formula & system & theory & remark & result \\
\hline
gaseous Pt(CO)2 & name: dicarbonylplatinum & B2GP-PLYP-D3(BJ)//ωB97X-D3(BJ) & not checked against measurements & vertical ionization energy 9.07 eV; vertical EA 0.68 eV; adiabatic electron affinity EA_ad 0.88 eV; vertical detachment energy of the anion 0.95 eV \\
bare Mo(110) surface & full inhibitor layer of p-toluidine (bound by toluidine → C7H8N* + ½ H2), 1.54 nm² cell, 2.0 molecules per nm² & r²SCAN+rVV10 & - & average C-Mo distance in the surface bonds 2.43 angstrom; average N-Mo distance in the surface bonds 2.27 angstrom; mean Q$_{Bader}$ of a molecule's largest adsorbed fragment -1.54 e; μ$_{cell}$(inhibited) − μ$_{cell}$(uninhibited), positive for the positive end outward 1.73 e Å \\
loss of one Cl atom from adsorbed SiClOH to the surface, forming SiOH* and Cl*, on Si-terminated Mo$_{5}$Si$_{3}$(110) & - & optB88-vdW//rev-vdW-DF2 & not checked against measurements & ΔE of reaction with adsorbates at infinite separation -0.29 eV \\
gas-phase dissociative ionization e⁻ + HfCl(NMe2)2 → Hf(NMe2)2⁺ + Cl + 2 e⁻ & - & B2GP-PLYP-D3(BJ)//ωB97X-D3(BJ) & not checked against measurements & thermodynamic energy threshold E$_{thr}$ at 0 K 10.93 eV \\